We ran DFT (r2SCAN) on Sc3 Si8 Zr1 [Pmm2, #25] and found that its distance between nearest silicon atoms is 2.35 Å, its shortest Sc–Si bond length is 2.71 Å and its shortest Zr–Si bond length is 2.74 Å. When Cu1 Er1 Si1 [P6_3/mmc, #194] is calculated with DFT (r2SCAN), the shortest Cu–Si bond length is 2.36 Å and the shortest Er–Cu bond length is 3.00 Å. We ran DFT (r2SCAN) on Ag5 Ga7 [C2/m, #12] and found that its shortest Ag–Ga bond length is 2.62 Å and its distance between nearest gallium atoms is 2.68 Å. We ran DFT (r2SCAN) on As1 S2 Si1 Y4 [P2/m, #10] and found that its shortest Y–Si bond length is 2.81 Å, its shortest Y–As bond length is 2.85 Å and its shortest Y–S bond length is 2.85 Å. We ran r2SCAN+rVV10 on Li1 Rb3 Se2 [Ibam, #72] and found that its shortest Li–Se bond length is 2.73 Å and its shortest Rb–Se bond length is 3.33 Å. When Eu1 S3 Sr2 [P-3m1, #164] is calculated with r2SCAN+rVV10, the shortest Eu–S bond length is 2.95 Å and the shortest Sr–S bond length is 2.99 Å. When Ac1 Al2 Sc1 Zn2 [P-3m1, #164] is calculated with DFT (r2SCAN), the shortest Zn–Al bond length is 2.56 Å, the shortest Sc–Zn bond length is 2.93 Å and the shortest Ac–Al bond length is 3.46 Å. When HgOs2F11 [C2/m] is calculated with DFT (r2SCAN), the shortest Os–F bond length is 1.83 Å and the shortest Hg–F bond length is 2.67 Å. We ran DFT (r2SCAN) on Sr2Pd6Sb3 [P-62m] and found that its shortest Pd–Sb bond length is 2.62 Å and its shortest Sr–Pd bond length is 3.24 Å. When Er2 Po1 S2 [Immm, #71] is calculated with r2SCAN+rVV10, the shortest Er–S bond length is 2.68 Å and the shortest Er–Po bond length is 3.09 Å. When Co1 Ni1 Si1 [Pnma, #62] is calculated with DFT (r2SCAN), the shortest Co–Si bond length is 2.28 Å and the shortest Ni–Si bond length is 2.33 Å. When B2 RuSi is calculated with DFT (r2SCAN), the shortest Ru–Si bond length is 2.52 Å. We ran r2SCAN+rVV10 on Ba8 Pd2 Rh1 [C2/m, #12] and found that its shortest Ba–Rh bond length is 2.95 Å, its distance between nearest palladium atoms is 2.95 Å and its shortest Ba–Pd bond length is 3.08 Å. We ran r2SCAN+U on Al1 Ce1 K2 O12 Si4 [C2/c, #15] and found that its shortest Si–O bond length is 1.60 Å, its shortest Al–O bond length is 1.73 Å, its shortest Ce–O bond length is 2.35 Å and its shortest K–O bond length is 2.76 Å. We ran DFT (r2SCAN) on La2Pt9Zn [Cmmm] and found that its shortest Pt–Zn bond length is 2.66 Å, its distance between nearest platinum atoms is 2.67 Å and its shortest La–Pt bond length is 3.07 Å. We ran r2SCAN+rVV10 on Eu1 Na4 Po6 Si2 [C2, #5] and found that its distance between nearest silicon atoms is 2.36 Å, its shortest Si–Po bond length is 2.62 Å, its shortest Na–Po bond length is 3.26 Å and its shortest Eu–Po bond length is 3.34 Å.